{"formula": "cobalt aluminide (CoAl)", "sg": "No. 198", "case": "cell parameters taken from PtAl", "xc": "r2SCAN", "magnetization M [μB/atom]": 0.55}
{"formula": "AgAuS", "sg": "No. 63", "xc": "PBEsol", "V/N [Å^3/atom]": 19.9}
{"formula": "AgCuSn2", "sg": "No. 164", "xc": "PBEsol", "lowest zone-centre optic mode frequency (negative when imaginary) [cm⁻¹]": 97.83, "ab-plane electron-phonon resistivity at 300 K [uOhm cm]": 6.991, "phonon-limited electrical resistivity ρ_c at 300 K [uOhm cm]": 11.11, "electron-phonon coupling constant λ": 0.388, "electron MFP at 300 K [nm]": 13.19}
{"formula": "hcp magnesium", "sg": "No. 194", "case": "biaxial ε_∥ = +1.5%, (0001) plane", "xc": "LDA", "electronic density of states near the Fermi level (within about 0.2 eV) [states/eV per atom]": 0.439, "Fermi-surface average of v_F [10⁵ m/s]": 9.379, "intraband plasma frequency ω_p (isotropic average) [eV]": 7.871, "ω_p (basal plane) [eV]": 7.746, "unscreened plasma frequency along c [eV]": 8.114, "direction-averaged ρλ [10⁻¹⁶ Ω m²]": 9.306}
{"formula": "beta1-Cu3Al", "sg": "Fm-3m", "case": "+2.4% biaxial strain in the (001) plane, other dimensions held", "xc": "EAM (force field)", "energy relative to the unstrained structure [meV/atom]": 17.63, "half-trace of the in-plane stress tensor (compression negative) [GPa]": 9.212}
{"formula": "beryllium carbide (Be2C)", "sg": "No. 225", "case": "biaxial ε_∥ = -0.8%, (001) plane", "xc": "HSE06@PBE", "computed E_g^dir [eV]": 5.068}
{"formula": "δ-titanium hydride", "xc": "SCAN", "electronic density of states near the Fermi level (within about 0.2 eV) [states/eV per atom]": 0.542, "Fermi-surface average of v_F [10⁵ m/s]": 1.993}
{"formula": "NbMo3", "sg": "P4/mmm", "xc": "PBEsol", "electronic density of states near the Fermi level (within about 0.2 eV) [states/eV per atom]": 0.497, "Fermi-surface average of v_F [10⁵ m/s]": 7.304, "G_VRH [GPa]": 111.6, "isotropic Young's modulus in the Voigt–Reuss–Hill (VRH) scheme [GPa]": 292.4, "second-order elastic constant C11 [GPa]": 396.6, "second-order elastic constant C12 [GPa]": 218.9}
{"formula": "HfSiC2", "sg": "No. 156", "xc": "HSE06", "computed band gap [eV]": 1.95}
{"formula": "WVN2", "sg": "No. 187", "xc": "PBEsol", "electronic density of states near the Fermi level (within about 0.2 eV) [states/eV per atom]": 0.470, "Fermi-surface average of v_F [10⁵ m/s]": 4.501, "G_VRH [GPa]": 246.5, "isotropic Young's modulus in the Voigt–Reuss–Hill (VRH) scheme [GPa]": 606.7, "second-order elastic constant C11 [GPa]": 710.3, "second-order elastic constant C12 [GPa]": 180.7}
{"formula": "rock-salt CsH", "sg": "Fm-3m", "xc": "PBEsol", "remark": "without LO-TO splitting", "highest phonon wavenumber at q = 0 (without LO–TO splitting) [cm⁻¹]": 402}
{"formula": "InAlP2", "sg": "P-4m2", "case": "+1.6% uniaxial strain along [110], other dimensions held", "xc": "HSE06", "computed E_g^dir [eV]": 2.501, "experiment": "Al0.5In0.5P (alloy, F-43m): smallest direct gap = 2.61 eV (film, 6e+17 carriers per cm³, p-type cladding layer in laser structure, photoreflectance)"}